Computed values

Q: What does r²SCAN+rVV10 give for a Cl atom (bonded to 3 Pd of the surface) of reacted HCl (split into Cl (on Pd) and H (on Pd)) on Pd(111) (clean surface) (coverage = 0.95/nm2) (remark: other products may be lower)?
A: The shortest Cl–Pd bond length to the surface is 2.39 Å, the longest Cl–Pd(surf) bond length is 2.51 Å and the Δz above the uppermost heavy atom of the adsorbate-free surface is 1.8 Å.